DFT results

crystal, symmetry, case, functional, remark, electronic density of states near the Fermi level (within about 0.4 eV) [states/eV per atom]
NbSi2, P3212, "Vac_Si^0, supercell of 27 atoms", PBEsol, "doubtful: the average over energy may be far from the value at the Fermi level itself, and can even change the other way", 0.356